Calculated properties

gaseous PH2(OEt), name: ethoxyphosphine
functional: G0W0@ωB97X-D3(BJ)//ωB97X-D3(BJ)
remark: not checked against measurements
binding energy of occupied level 10, counted from the highest, with levels of like energy grouped: 20.2 eV
binding energy of occupied level 11, counted from the highest, with levels of like energy grouped: 21.1 eV
binding energy of occupied level 12, counted from the highest, with levels of like energy grouped: 24.7 eV
binding energy of occupied level 13, counted from the highest, with levels of like energy grouped: 31.8 eV

Ni at the Σ5 (001) twist grain boundary in fcc Rh, substituting for Rh, 1.38 solute atoms per nm²
functional: LDA + Landauer transport
remark: the same calculation in r2SCAN missed its lab check on pure metals' clean boundaries; what a magnetic solute adds depends strongly on the functional; the functionals differ on the solute's moment; may not be converged; its magnetic state is unsure
RA_↑: 0.875 fΩ m²
spin-down channel area-specific resistance: 0.875 fΩ m²

MgSe2Zn (P-4m2, #115), Cu_Zn, atomically ordered alloy, growth limit most favourable to defect formation, copper and zinc chemical potentials of -0.31 and -1.59 eV, respectively, measured from the elements
functional: r²SCAN+rVV10 with HSE06 band edges
remark: not checked against measurements
defect formation energy ΔH_D,q (q = +1, E_F = E_V): 0.42 eV
defect formation energy ΔH_D,q (q = 0, E_F = E_V): 0.80 eV
defect formation energy ΔH_D,q (q = -1, E_F = E_V): 1.93 eV
defect formation energy with E_F halfway between the VBM and CBM: 0.46 eV

amorphous In-Ga-Zn oxide (In:Ga:Zn = 3:1:1), defect-free, quenched sample 8
functional: LAK ΔSCF on r²SCAN geometries
remark: such values missed their lab check; a learned potential made the glass
shift in the average binding-energy separation (O 1s minus In 3d) with respect to crystalline In2O3: -0.02 eV
shift of the average ΔBE (O 1s − Ga 2p) from its value in crystalline β-Ga2O3: -0.42 eV
shift in the average binding-energy separation (O 1s minus Zn 2p) with respect to crystalline ZnO: -0.38 eV

rutile O2Ti, Ru_Ti, charge +2, spin 1, about C2 symmetry, nucleus: O with 2 Ti at 1.93 Å and 1 Ru at 2.07 Å, 2.07 Å from the atom with the most spin
functional: r²SCAN on HSE06 geometries
remark: in a test radical the isotropic part was over 25% off the all-electron value
¹⁷O isotropic hyperfine coupling constant: -0.45 MHz
axial component of the ¹⁷O hyperfine tensor, (A∥ − A_iso)/2: -1.37 MHz

fluorinated monoclinic ZrO2(-111), with 18.0 F per nm², band of the Zr-F stretch of F bonded to two Zr (mixed with the antisymmetric Zr-F stretch of F bonded to three Zr; the higher in wavenumber of 2 such; 8 modes per cell), 1.3 nm² surface cell
functional: r²SCAN+rVV10
average length of the stretching bonds: 2.029 Å
longitudinal interatomic force constant (Cartesian IFC) of the bond: 11.1 eV/Å²

trigonal LiNbO3, vanadium substituting for Nb
functional: DD-RSH-CAM
remark: a further charge may be stable; this method missed its lab check
q_min (lowest stable charge state): -3 e

low-density amorphous InGaZnO4 (5.24 g/cm³), O atom (of a hydroxyl; neighbours Zn at 1.97 Å (which has 4 O), In at 2.12 Å (4 O), In at 2.49 Å (6 O); H at 0.975 Å; 0.97 Å from the defect) at interstitial H (charge +1; as a hydroxyl; nearest metals Zn at 2.4 Å, In at 2.6 Å, In at 2.9 Å, In at 3.1 Å and Ga at 3.2 Å)
functional: r²SCAN with a full core hole
remark: such values missed their lab check; a learned potential made the glass
O K-edge XAS onset shift vs. the same atom in the defect-free structure: 2.70 eV
O K-edge XANES centroid shift (same atom, with defect minus without): 0.74 eV